First-principles data

crystal & space group & method & remark & result \\
\hline
ZrPt(001) & #129 & DFT-r2SCAN & - & electron work function 3.56 eV \\
Y₂Po₂O₇ & #227 & DFT-r2SCAN & - & incompressibility 149 GPa \\
RbZnP(112̄8) & #194 & DFT-r2SCAN & - & surface energy γ 0.47 J/m^2 \\
Zr₁₆Au₁₇In₁₅ & #217 & DFT-r2SCAN & - & volume per atom 22.5 Å3/atom \\
Na₃SeF(110) & #127 & DFT-r2SCAN & - & surface energy γ 0.43 J/m^2 \\
Pm30SnN30S & R-3 & HSEsol & 4f levels left out & computed E_gap 0.00 eV \\
Na₃Y₄AgSe₆S₂ & #10 & DFT-r2SCAN & - & volume per atom 25.0 Å3/atom \\
Rh2InBi2 & P-3m1 & DFT-PBEsol & - & density 11.31 g/cm³; formation energy with respect to competing phases 105 meV atom⁻¹; Fermi-level density of states 0.51 per eV per atom \\